TaTi (Pmmm), 1 + 1 superlattice | DFT (r2SCAN) | average distance from Ta to its 11 nearest neighbors 2.941 Å